First-principles data

When a missing Al atom (V$_{\mathrm{Al}}$) in θ-Al$_{2}$O$_{3}$ (charge 0, spin 3/2, on the Al site with 4 O at a mean 1.77 Å, about C2 symmetry, nucleus: Al with 4 O at 1.75 to 1.79 Å, 3.4 Å from the atom with the most spin, mean of 2 alike) is calculated with PBEsol on HSE06 geometries (remark: the ground state is unsure), the quadrupole coupling constant C$_{Q}$(²⁷Al) is -7.30 MHz and the N↑ − N↓ in the atom's Voronoi cell is -0.001 electrons.
When the reaction Si-H + H2S → Si-SH + H2 of one molecule with one Si-H bond in amorphous Si$_{36}$N$_{22}$C$_{28}$H$_{54}$ (SiCN:H, [H] = 39 at.%) (at one 1.49 Å Si–H bond selected for a low transition-state energy, attacked Si coordinated by 1 H, 2 N and 1 C, leaving H by 1 Si) is calculated with r²SCAN+rVV10 (remark: this method missed its lab check on reaction energies; the glass is a bond-switching model), the Δ$_{r}$G at 25 °C and gas partial pressures of 1 bar each, with the by-product released as a gas is -0.56 eV, the Δ$_{r}$G at 400 °C and gas partial pressures of 1 bar each, with the by-product released as a gas is -0.44 eV and the Δ$_{r}$G at 900 °C and gas partial pressures of 1 bar each, with the by-product released as a gas is -0.33 eV.
When an O atom (bonded to 1 In, 1 Ga and 1 Zn; 3.05 Å from the defect) at an O vacancy (charge +2; the missing O was bonded to 2 In, 1 Ga and 1 Zn; nearest metals Ga at 1.7 Å, Zn at 2.1 Å, In at 2.4 Å, In at 2.5 Å and In at 3.5 Å) in amorphous indium gallium zinc oxide with an atomic ratio of In:Ga:Zn = 2:3:1 is calculated with LAK on r²SCAN geometries (remark: such values missed their lab check; a learned potential made the glass; includes a lasting rearrangement of the glass), the oxygen-17 quadrupolar coupling C_Q is 4.66 MHz.
We ran PBEsol at r²SCAN's lattice on Be on Ga's site next to Zn on Ga's site in β-Ga2O3 [C2/m] (charge -1, at a 4-fold site of Ga and a 6-fold site of Ga, C1 symmetry, atom: the defect's Be, with 4 O as neighbours) and found that its Einstein frequency along the stiffest axis (all other atoms fixed) is 615 1/cm.
We ran r²SCAN + T-matrix and Boltzmann transport on P incorporated on the Mg sublattice (P$_{\mathrm{Mg}}$) in B1 MgO (1×10²⁰ cm⁻³ of defects in the +3 charge state, neglecting phonon-carrier scattering) (remark: this method missed its lab check on dopants that give free carriers; the defect's scattering is probably a little low) and found that its average phonon-defect relaxation rate 1/τ at 2 THz, force-constant change only is 0.92 ns⁻¹, its average phonon-defect relaxation rate 1/τ at 3 THz, force-constant change only is 3.9 ns⁻¹, its average phonon-defect relaxation rate 1/τ at 4 THz, force-constant change only is 12 ns⁻¹, its average phonon-defect relaxation rate 1/τ at 6 THz, force-constant change only is 130 ns⁻¹, its average phonon-defect relaxation rate 1/τ at 8 THz, force-constant change only is 130 ns⁻¹ and its average phonon-defect relaxation rate 1/τ at 12 THz, force-constant change only is 200 ns⁻¹.
We ran harmonic transition-state theory on rev-vdW-DF2 on the step Rh(CH$_{3}$C(O)CC(CH$_{3}$)O)* → Rh* + CH$_{3}$C(O)CC(CH$_{3}$)O* on the Al/Rh-terminated RhAl(110) surface (remark: this method missed its lab check on barriers) and found that its log10 of the forward rate constant in s⁻¹ at 200 °C is 10.5, its log10 of the forward rate constant in s⁻¹ at 300 °C is 11.0, its log10 of the forward rate constant in s⁻¹ at 400 °C is 11.3 and its lg(k$_{rev}$/s⁻¹) at 300 °C, site-normalised, unit coverages is 11.3.
When the equilibrium C$_{3}$H$_{3}$O$_{4}$⁻(aq) ⇌ C$_{3}$H$_{2}$O$_{4}$²⁻(aq) + H⁺(aq) (ligand, in any protonation state: malonate) is calculated with ωB97M-V/SMD//B3LYP-D4 with 12 explicit outer waters (remark: the method's mean absolute error on like measurements is 1.1 log units; a structure keeps a stray imaginary mode), the acid dissociation exponent at 25 °C is 5.1 and the standard Gibbs free energy change for the reaction at 25 °C is 29.1 kJ/mol.
When In incorporated on the Si sublattice (In$_{\mathrm{Si}}$) in β-Si$_{3}$N$_{4}$ (1×10²⁰ cm⁻³ of defects in the -1 charge state, neglecting phonon-carrier scattering) is calculated with PBEsol (partly with r²SCAN force constants) + T-matrix and Boltzmann transport (remark: the same calculation in r2SCAN missed its lab check on dopants that give free carriers; this method makes the pure crystal's conductivity far too high), the ⟨τ$_{ph}$-def⁻¹⟩ at 2 THz (mass difference only) is 2.0 ns⁻¹, the ⟨τ$_{ph}$-def⁻¹⟩ at 3 THz (mass difference only) is 18 ns⁻¹, the ⟨τ$_{ph}$-def⁻¹⟩ at 4 THz (mass difference only) is 73 ns⁻¹, the ⟨τ$_{ph}$-def⁻¹⟩ at 6 THz (mass difference only) is 160 ns⁻¹, the ⟨τ$_{ph}$-def⁻¹⟩ at 8 THz (mass difference only) is 80 ns⁻¹ and the ⟨τ$_{ph}$-def⁻¹⟩ at 12 THz (mass difference only) is 61 ns⁻¹.